crystal, symmetry, functional, minimum distance from Au to any other atom [angstrom]
AuIn, #8, PBEsol, 2.789
AuAl, P21/m, PBE, 2.624